Calculated properties

At the LDA (VWN) level, the (010) surface of NbTiSi2 (Immm) (film thickness 9.1 Å) (remark: doubtful: it includes the strain energy of another functional's geometry) shows a surface energy γ of 1.59 J/m^2.
At the PBEsol+U level, the (001) surface of Sn2ZnO5 (Cmcm) (film thickness 5.2 Å) (remark: doubtful: it includes the strain energy of another functional's geometry) shows a surface energy γ of 1.92 J/m^2.